Calculated properties

A Cl atom (bonded to Ge of the surface) of reacted Cl2 (split into Cl (on Ge) and Cl (on Si)) on Si0.5Ge0.5(100), with OH on each dimer's Si and H on its Ge, on alternate sides of the row (coverage 0.82 per nm²) was studied in PBEsol ΔSCF on r²SCAN+rVV10 geometries (remark: one random arrangement of the alloy; other products may be lower), where its core-level Cl 2p3/2 binding energy (from the vacuum level of the adsorbate-free surface, calibrated to one measured line) equals 203.22 eV.

Within r²SCAN with HSE06 band edges, a Ce-on-Hf substitution in hafnium(IV) silicate [I4_1/amd] (remark: less sure for a partly filled d or f shell; may be too deep; the host's gap may be too narrow; not checked against measurements) is found to have a transition level above valence band (0/-1) of 4.10 eV and a transition level below conduction band (0/-1) of 3.15 eV.

Within optB86b-vdW on r²SCAN geometries, Ge hopping between interstitial positions in nickel disilicide [Fm-3m] (remark: not checked against measurements) is found to have a migration barrier (in all three dimensions) of 0.97 eV and a solution energy at the highest saddle (against bulk Ge) of 4.99 eV.

Within LAK ΔSCF on r²SCAN geometries, a metal with a share of the trapped electrons at an O vacancy (charge 0) in amorphous multicomponent oxide with In, Ga and Zn cations in a mole ratio of 5:1:3 (remark: not checked against measurements; a learned potential made the glass) is found to have a core-level Ga 2p binding-energy shift (relative to its element's mean in the defect-free film, mean over 5 sites where that is Ga) of -0.35 eV, a core-level Ga 2p binding-energy shift (relative to its element's mean in the defect-free film, lowest of 5 sites where that is Ga) of -0.78 eV, a core-level Ga 2p binding-energy shift (relative to its element's mean in the defect-free film, highest of 5 sites where that is Ga) of 0.02 eV and a scatter (1σ) of the core-level Ga 2p binding-energy shift (over 5 sites where that is Ga) of 0.36 eV.

A Ga atom (bonded to 5 O at 1.90 to 2.03 Å) (the lower in coupling of 2 such) in amorphous oxide of In and Ga in the atomic ratio 1:5 (defect-free, quenched sample 3) was studied in LAK on r²SCAN geometries (remark: such values missed their lab check; a learned potential made the glass), where its quadrupole coupling C_Q of ⁷¹Ga equals -17.6 MHz.

Within RPBE + harmonic transition-state theory on rescaled r²SCAN geometries and vibrations, P hopping between interstitial positions in AlMo3 [Pm-3n] (under 1 bar each of PH3 and H2, as if the solution stayed dilute and no compound formed) (remark: not checked against measurements) is found to have a log10 of the permeability in atoms/(m s) (100 °C) of -35.4, a log10 of the permeability in atoms/(m s) (400 °C) of -9.4 and a log10 of the permeability in atoms/(m s) (800 °C) of 2.8.

Within G0W0@ωB97X-D3(BJ)//ωB97X-D3(BJ), gaseous Ge(OH)(iPr-amd) (name: (N,N'-diisopropylacetamidinato)(hydroxo)germanium) (remark: not checked against measurements) is found to have a binding energy of occupied level 27 (counted from the highest, with levels of like energy grouped) of 29.2 eV and a binding energy of occupied level 28 (counted from the highest, with levels of like energy grouped) of 29.5 eV.

Within hybrid DFT (HSE06), an Os-on-Ti substitution in rutile titanium(IV) oxide (charge 0, spin 1, about D2h symmetry, nucleus: O with 3 Ti at 1.95 to 1.97 Å, 4.08 Å from the atom with the most spin, mean of 8 alike) is found to have an isotropic ¹⁷O hyperfine coupling a of -0.25 MHz, an axial ¹⁷O hyperfine coupling b (A∥ = a + 2b) of -0.28 MHz, a quadrupole coupling eQVzz/h of ¹⁷O of 1.71 MHz, a field-gradient asymmetry η of 0.87, a net spin on the atom (in its Voronoi cell) of 0.002 electrons and a net p spin on the atom (in its PAW sphere) of 0.001 electrons.